Calculated properties

With ωB97M-V/C-PCM//B3LYP-D4, we obtain for the aqueous cleavage of the Zn-O bond of Zn(OH)(H2O)2-OZn(OH)(H2O)2 (a cluster model of an oxide of In, Ga, Zn or Sn, such as IGZO or ITO) by HF with H3O⁺ (3 further explicit waters, etchant at 1 mol/L, its parts already together, a path on which the metal first binds the new group) (remark: this method missed its lab check; the change with temperature is unreliable; the metal has fewer neighbors than in many solids, so may react far more easily than its film; the metal may hold too few waters; ωB97M-V's barriers on metals are below measured ones; forms with a further bridge, which can be much lower, were left out) a log10 of the per-bond transition state theory rate in s⁻¹ at 80 °C with 1 M preformed etchant complex of 9.9.

Calculations on Ta–O bond cleavage in TaO(OH)₂-OTaO(OH)₂ (a cluster model of Ta₂O₅) by HBr in aqueous solution (3 further explicit waters, etchant at 1 mol/L, its parts already together, a path on which the metal first binds the new group) with LC-ωPBE-D3(BJ)/SMD//B3LYP-D4 (remark: this method missed its lab check; the change with temperature is unreliable; the metal has fewer neighbors than in many solids, so may react far more easily than its film; the metal may hold too few waters; ωB97M-V's barriers on metals are below measured ones; forms with a further bridge, which can be much lower, were left out) yield a log10 of the per-bond transition state theory rate in s⁻¹ at 80 °C with 1 M preformed etchant complex of 3.6.

Calculations on the aqueous cleavage of the Si-As bond of Si(OH)3-AsH2 (a cluster model of arsenic-doped silicon) by OH⁻ (3 further explicit waters, etchant at 1 mol/L, associative path) with r2SCAN-D4/SMD//B3LYP-D4 (remark: this method missed its lab check; the change with temperature is unreliable) yield a log10 k (Eyring, per bond, k in s⁻¹, 80 °C, 1 M etchant) of 4.0.

Calculations on water-induced Ge–H bond rupture in GeH(SiH₃)₂–H, a cluster model for SiGe, in aqueous solution (3 further explicit waters, in pure water, direct path with no adduct) with LC-ωPBE-D3(BJ)/SMD//B3LYP-D4 (remark: this method missed its lab check; the change with temperature is unreliable; ωB97M-V's barriers for Ge and SiGe are far above those from measured etch rates) yield a log10(k_Eyring/s⁻¹) per bond at 80 °C in pure water of -16.5 and a log10(k_Eyring/s⁻¹) per bond at 160 °C in pure water of -12.6.